Simulation summary

Formula; Symmetry; Case; Functional; Remark; CBM effective mass [mₑ]
Mo2PbCaO8; I-4; -; AM05; -; 2.00
TiCaBaSe4; P21/m; -; r²SCAN; -; 1.33
Hf2N2Se; P63/mmc; -; MS-PBEl; -; 0.42
Sc2YGdO6; Pmn21; -; HSE06; -; 1.76
ordered W0.4Mo0.6S2; Cm; -; N12; doubtful; 0.67
VAg3S3Se; R3m; -; HSE06; doubtful; 4.90
ordered CrSeCl0.5I0.5; Pmm2; -; MS-B86bl; doubtful; 0.57
2H-SnS2; P-3m1; free-standing 2D crystal, 3-layer; rev-vdW-DF2; -; 0.40
ordered In0.75Ga0.25Se0.75S0.25; Pm; free-standing 2D crystal, 2-layer; HSE06+D3(BJ); -; 0.17
ordered HfTi2Si0.5Ge0.5O8; Immm; -; r²SCAN; -; 1.52
CaCu2SiTe4; Fmm2; -; r²SCAN; -; 0.57
ThOPo; P4/nmm; free-standing 2D crystal, 2-layer; HISS; -; 0.24